Simulation summary

BaRu2P2 (I4/mmm) by PBEsol with the coupling to phonons → Sommerfeld coefficient 4.47 mJ/(mol K²)
Ti2Pd2Al (I4/mmm) by PBEsol with the coupling to phonons → Sommerfeld coefficient 10.20 mJ/(mol K²)